Computed values

InGaSTe (P-3m1) | PBEsol+D3 | G_H: 17.73 GPa | Hill Young's modulus E_H: 45.12 GPa | single-crystal elastic constant C11: 66.25 GPa | single-crystal elastic constant C12: 24.87 GPa | single-crystal elastic constant C13: 17.70 GPa | single-crystal elastic constant C33: 49.26 GPa
triclinic RbCdIrBr₅Cl (P1, triclinic) | DFT (PBEsol) | G_H: 6.15 GPa | Hill Young's modulus E_H: 16.30 GPa | maximum phonon frequency at Γ (simulation cell): 305.4 cm^-1 | mixing energy relative to RbCdIrCl₆ and RbCdIrBr₆ in the P312 structure: -0.373 meV/atom | Poisson's ratio from the Hill-averaged bulk and shear moduli: 0.324 | speed of sound (longitudinal, polycrystalline): 2.267 km s⁻¹
rhombohedral Ba₂AuO₂Cl (R3̄m, rhombohedral) | PET-MAD-S 1.6 (machine-learned potential) | G_H: 13.22 GPa | Hill Young's modulus E_H: 36.01 GPa | single-crystal elastic constant C11: 71.56 GPa | single-crystal elastic constant C12: 38.95 GPa | single-crystal elastic constant C13: 30.12 GPa | single-crystal elastic constant C33: 56.09 GPa
MoAl2 (Cmmm) | PET-OMat-S (machine-learned potential) | G_H: 75.85 GPa | Hill Young's modulus E_H: 192.4 GPa | Poisson's ratio from the Hill-averaged bulk and shear moduli: 0.268 | speed of sound (longitudinal, polycrystalline): 6.644 km s⁻¹ | v_t (polycrystal): 3.738 km s⁻¹ | Θ_D (elastic): 498.9 K